[r2SCAN] CsAgZrS3 (space group P2_1/m, monoclinic): density ρ = 4.49 g/cm³, E_compound − E_competing phases = -23 meV per atom, cohesive energy = 4.42 eV atom⁻¹
[r2SCAN+rVV10] Sr4PaN4 (space group C2/m, monoclinic): density ρ = 5.76 g/cm³, E_compound − E_competing phases = 62 meV per atom, cohesive energy = 4.95 eV atom⁻¹, density of states at the Fermi energy = 0.18 per eV per atom
[rev-vdW-DF2] emplectite BiCuS2: density ρ = 6.35 g/cm³, E_compound − E_competing phases = 0 meV per atom; vs lab value: density 6.38 g/cm³ (emplectite, 298 K)
[r2SCAN] Zr2InC (space group R-3m, rhombohedral): density ρ = 6.99 g/cm³, E_compound − E_competing phases = 21 meV per atom, cohesive energy = 6.15 eV atom⁻¹, density of states at the Fermi energy = 0.27 per eV per atom; vs lab value: Zr2InC (P63/mmc): density 7.1 g/cm³ (theoretical density from lattice parameters)